Computed values

crystal	symmetry	method	result
trigonal ScNiKCl₆	#149	r2SCAN+U+rVV10	magnetisation 0.098 T
trigonal CoCaBaF₆	#163	r2SCAN+U	magnetisation 0.23 T
CrVF6	R-3	r2SCAN+U	magnetisation 0.61 T
orthorhombic RuMn₂Ti₃Si₃	#38	r²SCAN	magnetisation 0.023 T; spin polarisation at Fermi level 3 %
tetragonal KCs₂F₄	#139	r²SCAN	magnetisation 0.067 T; spin polarisation at Fermi level -100 %
monoclinic Ni₂Co₅	#12	r²SCAN	magnetisation 1.65 T; spin polarisation at Fermi level -67 %
orthorhombic UNiKS₃	#63	r²SCAN	magnetisation 0.084 T; spin polarisation at Fermi level 100 %
monoclinic TiCr₂Na₃Se₆	#12	r²SCAN	magnetisation 0.32 T